Simulation summary

amorphous HfO2 with 6.7 OH per nm², reaction O-[C4H12NSi]* + Hf(MeCp)2Me2 → O-Hf(MeCp)2Me* + [C4H12NSi]Me (Hf(MeCp)2Me2 = dimethylbis(methylcyclopentadienyl)hafnium) at a full inhibitor layer of bis(dimethylamino)dimethylsilane (bound by SiMe2(NMe2)2 + H* → SiC4H12N* + C2H7N; 1.7 per nm²), 1.19 nm² cell, gas at 10 Pa by transition-state theory on optB88-vdW//r²SCAN+rVV10 (remark: not checked against measurements; crowded by its periodic images; from a constrained structure, not a true saddle; one patch of a glass that a learned potential made; other bonds change too; with estimated vibrations) -> log10 of the rate constant of the reaction from the adsorbed state in s⁻¹ (250 °C) -24.5
MgO(100) (clean surface), etch step NF3(g) → F (on 1 Mg) + NF2 (on 3 Mg and 1 O) (NF3 breaking its N-F bond), cell area 1.41 nm² by r²SCAN+rVV10 -> change in the cell's outward dipole (with the products adsorbed, from the surface before the step) -0.90 e Å
O-deficient site (V_O) with added S close to the a-Al2O3/a-InGa3Zn2O8 interface, 0.3 Å from interface 1 on the amorphous InGa3Zn2O8 side by HISS (remark: one site in one model; includes a wider rearrangement of the stack; an unsure charge correction; the same calculation in HSE06 missed its lab check) -> transition level above valence band of amorphous InGa3Zn2O8 (+4/0) 2.52 eV
the aqueous equilibrium [Zn(HO2)2(H2O)3] + HO2⁻ ⇌ [Zn(HO2)3(H2O)2]⁻ + H2O, ligand, in any protonation state: peroxide by PBE0-D3(BJ)/SMD//B3LYP-D4 with 12 explicit outer waters (remark: the same calculation in ωB97M-V/SMD missed its lab check; the method's mean absolute error on like measurements is 2.2 log units) -> log10 of the binding constant at 25 °C -0.9
gaseous IrO3⁻, triplet, anion of: iridium trioxide by ωB97X-D3(BJ) -> Hirshfeld charge on the Ir atom 0.28 e, Hirshfeld charge on each O atom -0.43 e, Hirshfeld spin population on the Ir atom 0.98, Hirshfeld spin population on each O atom 0.34
cubic Ni3Si (nickel silicide) [Pm-3m, #221], C interstitial (C(i)), lowest-energy site, C coordinated by 6 Ni, C from CH4 with H2 released by RPBE on rescaled r²SCAN geometries (remark: not checked against measurements) -> solution energy (without zero-point energy) 2.82 eV, solution energy (with zero-point energy from r2SCAN) 2.31 eV
a Si dangling bond (backed by two N and one O) with P in place of the Si near the interface of SiO2 on Si3N4, 0.7 Å into the amorphous Si3N4 from interface 2 by r2SCAN meta-GGA (remark: one site in one model; one charge is only metastable; the glass itself may hold the carrier; the defect moves or rebonds away from this site; the same calculation in HSE06 missed its lab check) -> transition level above valence band of amorphous Si3N4 (+2/+1) -0.49 eV
amorphous In-Ga-Zn oxide (In:Ga:Zn = 1:1:2), O atom (bonded to 2 In, 1 Ga and 1 Zn at 1.99 to 2.20 Å), defect-free, quenched sample 6 by LAK on r²SCAN geometries (remark: such values missed their lab check; a learned potential made the glass) -> quadrupole coupling C_Q of ¹⁷O -2.61 MHz
gaseous BHI, name: hydridoiodoboron by ωB97M-V//ωB97X-D3(BJ) -> change in the cation's energy on relaxing from the neutral's geometry -1.06 eV
gaseous Ru(dmamp)2, dmamp: 1-dimethylamino-2-methyl-2-propoxo by r²SCAN-D4//PBE0-D3(BJ) -> energy of the broken-symmetry singlet relative to the triplet 5.1 kJ/mol
the reaction Ir(CH2CHCHCH2)Cp(g) + 81/8 O2(g) → Ir(s) + 9 CO2(g) + 13/4 H2(g) + 9/4 H2O(g) by r²SCAN+rVV10//rev-vdW-DF2 (remark: this method missed its lab check, putting depositions too far uphill) -> electronic reaction energy -42.03 eV, reaction free energy with each gas at 1 bar (200 °C) -44.03 eV, reaction free energy with each gas at 1 bar (300 °C) -44.39 eV, reaction free energy with each gas at 1 bar (400 °C) -44.77 eV
the gas-phase reaction Rh(EtCp)(cod) + NH3 → Rh(NH2)(cod) + EtCpH, cod: 1,5-cyclooctadiene by CCSD(T)//PBE0-D3(BJ) (remark: not checked against measurements; the saddle lies below the separated products; the barrier from the reactants' complex may be much higher) -> activation enthalpy at 298 K (one step, from separated reactants) 156.1 kJ/mol
CH3NCCH2 adsorbed on the (010) surface of ScSi with mixed Sc/Si termination (lattice parameters c < a < b) by detailed balance with unit sticking on r²SCAN+rVV10//rev-vdW-DF2 (remark: the same calculation in rev-vdW-DF2 missed its lab check on binding energies) -> log10 of the desorption rate constant in s⁻¹ (200 °C) -12.3, log10 of the desorption rate constant in s⁻¹ (300 °C) -6.9, log10 of the desorption rate constant in s⁻¹ (400 °C) -3.2
InGaZnO4 (amorphous), In atom (bonded to 6 O; 3.92 Å from the defect) at an O vacancy holding two H (charge +2; as one H on metal and a hydroxyl; the missing O was bonded to 1 In and 2 Ga; nearest metals Ga at 1.9 Å, Ga at 2.1 Å, In at 2.3 Å, Zn at 2.9 Å and Zn at 3.1 Å) by r2SCAN meta-GGA (remark: not checked against measurements; a learned potential made the glass; includes a lasting rearrangement of the glass; without the cell's charged background, about 0.2 eV higher per unit of positive charge; with the core hole its sign may differ) -> initial-state In 1s binding-energy shift (relative to its element's mean in the defect-free film) -0.34 eV, initial-state In 1s binding-energy shift (relative to the same atom without the defect) 0.25 eV
decomposition of adsorbed CH3NH2 to adsorbed CH3 and adsorbed NH2 on the W(110) surface by RPBE//rev-vdW-DF2 (remark: only an estimate, as no saddle converged) -> activation barrier from the adsorbed reactant 1.37 eV, energy of the transition state relative to the gas-phase reactant 0.60 eV
Hf(NH2)Br(ad) → Hf(HBr)(NH)(ad) on HfN(100) (Hf/N-terminated) by r²SCAN+rVV10//rev-vdW-DF2 (remark: this method puts whole depositions too far uphill; the program warned about an electronic state; a pose with a barely broken bond is lower) -> reaction energy (each species adsorbed separately) 3.11 eV
4H-SiC, substitutional Nb on the C site (Nb(C)), at the 2a Wyckoff position with 4 Si nearest neighbours, average distance 1.89 Å by r2SCAN meta-GGA -> distance from the Nb atom to its nearest neighbour, C (charge +2) 2.29 Å, displacement of the Nb atom from the lattice site (charge +2) 0.96 Å, distance from the Nb atom to its nearest neighbour, C (charge +1) 2.29 Å, displacement of the Nb atom from the lattice site (charge +1) 0.97 Å, distance from the Nb atom to its nearest neighbour, Si (charge 0) 2.25 Å, displacement of the Nb atom from the lattice site (charge 0) 0.99 Å
otherwise H-covered Si(001)-2×1, with its top layer of Ge, band of the wag of BH2 bonded to two Ge (one mode per cell) at the reacting site after the step B2H6(g) → BH3* + BH3(g) (at the two atoms of one dimer (bare Ge and bare Ge)), 2.4 nm² surface cell by DFT (PBEsol) (remark: not checked against measurements; the product may have lower forms; rough, from few k-points) -> infrared intensity (per cell, summed over both in-plane directions) 22 km/mol
adsorbed BH2Cl on Rh(211) by RPBE//rev-vdW-DF2 (remark: the same calculation in rev-vdW-DF2 missed its lab check) -> adsorption energy (negative if bound) -1.60 eV, formation energy (against BH3(g), HCl(g) and H2(g)) -2.48 eV
gaseous AlMe2(SiCl3) by PBE0-D3(BJ) -> dipole moment 3.36 D, HOMO energy -7.56 eV, calculated HOMO-LUMO gap 5.64 eV, zero-point energy 202.0 kJ/mol, standard entropy at 298 K 482 J/(mol K), harmonic wavenumber of the strongest infrared band 749 cm-1
gas-phase dissociative electron attachment e⁻ + GeMe3(OtBu) → GeMe2(OtBu)⁻ + CH3 by r²SCAN-D4//ωB97X-D3(BJ) (remark: not checked against measurements) -> thermochemical threshold energy at 0 K 1.58 eV
gas-phase dissociative electron attachment e⁻ + ZnEt2(AsH3) → ZnEt(AsH3)⁻ (as loosely held pieces) + C2H5 by PBE0-D3(BJ)//ωB97X-D3(BJ) (remark: not checked against measurements) -> thermochemical threshold energy at 0 K 1.90 eV
amorphous phase of SiO2, one Ne atom, site of lowest insertion energy in one supercell, nearest atom of the unperturbed glass 2.95 Å from its center, tightest contact Ne–O 2.97 Å by r²SCAN on r²SCAN+rVV10 geometries (remark: not checked against measurements; a learned potential made the glass) -> solution energy (from the free gas, negative if bound) -0.06 eV
2-atom Ir cluster on the Cu(111) surface, unreacted adsorbed state by r²SCAN+rVV10 (remark: this method missed its lab check) -> energy of the heaped or upright form less the flat-lying form 2.29 eV